Calculations on TlNi15AlSi7O32 [Cm, no. 8] with B3LYP yield a V/N of 9.8 Å³ per atom.

With r2SCAN+rVV10, we obtain for InAsO4 [P2/c, no. 13] an elastic shear modulus of 87 GPa and a tensile modulus of 227 GPa.

Calculations on ZnPdF6 [R-3, no. 148] with r2SCAN+rVV10 yield an elastic shear modulus of 32 GPa and a tensile modulus of 79 GPa.

With r2SCAN, we obtain for V4Os [P42/mmc, no. 131] an E_form of -0.30 eV atom⁻¹.

With r2SCAN, we obtain for PdBi3 [P-1, no. 2] (spin-unpolarized) a calculated density of 10.73 g/cc, an energy of cohesion of 2.84 eV atom⁻¹ and a DOS at EF of 0.435 per eV per atom.

With r2SCAN, we obtain for the (130) surface of Ti3AlN [Cmcm] a γ_surf of 2.08 J/m2.

With r2SCAN+U, we obtain for Be2NiMnAl2O8 [P21/c, no. 14] (remark: the magnetic order is undecided) a site magnetic moment (max.) of 2.64 μ_B, a saturation magnetization of 0.10 T and an E(lowest non-FM order) − E(FM) of -7.5 meV per magnetic atom.

Calculations on FeNi2Rh [P4/mmm, no. 123] with r2SCAN yield an E_form of -0.14 eV atom⁻¹.

With GW (G0W0@r2SCAN), we obtain for CdAl3PbAs5 [P1, no. 1] (start: r²SCAN) a calculated energy band gap of 1.26 eV.

Calculations on Hg13Se2 [C2/m, no. 12] (spin-unpolarized) with r2SCAN+rVV10 yield a calculated energy band gap of 0.00 eV.

With r2SCAN, we obtain for the (31-1) surface of Bi2Sn2O7 [Cc] (remark: may be polar) a γ_surf of 1.13 J/m2.

Calculations on orthorhombic ZnGeN2 with G0W0 with spin-orbit coupling yield a calculated energy band gap of 3.40 eV. In the lab, ZnGeN2 (Pna21) shows a band gap of 3.2 eV.